DFT results

| Formula | Symmetry | System | Functional | Remark | Result | experimental value |
|---|---|---|---|---|---|---|
| InGaAl2O6 | R3 | +1.2% biaxial strain in the (0001) plane | DFT (PBE) | - | hole mass (harmonic mean over directions) 2.395 m_e; energy relative to the unstrained cell 3.631 meV/atom; mean in-plane stress, positive in tension 5.118 GPa | - |
| GeHf2O6 | No. 21 | - | DFT (PBEsol) | doubtful | hole mass (harmonic mean over directions) 2.774 m_e | - |
| GeBi4Te7 | No. 164 | - | DFT (PBE) | - | hole mass (harmonic mean over directions) 0.082 m_e | - |
| Al3As2Sb | Cm | - | WC | - | hole mass (harmonic mean over directions) 0.212 m_e | - |
| Ga5InP4As2 | No. 8 | - | revPBE+D3(BJ) | - | hole mass (harmonic mean over directions) 0.188 m_e | - |
| Sr2TiSnO6 | No. 99 | - | DFT (PBE) | - | hole mass (harmonic mean over directions) 1.108 m_e | - |
| lonsdaleite (C) | P63/mmc | - | LDA (VWN) | - | hole mass (harmonic mean over directions) 0.463 m_e | C (diamond, Fd-3m): hole mass = 0.75 m_e (Hall effective mass) |
| ZrBr4 | No. 13 | - | r²SCAN+D3(BJ) | doubtful | hole mass (harmonic mean over directions) 1.265 m_e | - |
| Ca2ZrTiO6 | No. 87 | - | DFT (PBE) | doubtful | hole mass (harmonic mean over directions) 0.752 m_e | - |
| GaAlN2 | No. 156 | -0.8% biaxial strain parallel to (0001) | DFT (PBEsol) | - | hole mass (harmonic mean over directions) 0.660 m_e; energy relative to the unstrained cell 2.044 meV/atom; mean in-plane stress, positive in tension -3.654 GPa | - |
| PbSrTi2O6 | P4/mmm | - | DFT (PBE) | - | hole mass (harmonic mean over directions) 0.506 m_e | - |
| GeSiO4 | No. 9 | +1.6% biaxial strain parallel to (001) | DFT (PBEsol) | doubtful | hole mass (harmonic mean over directions) 3.491 m_e | - |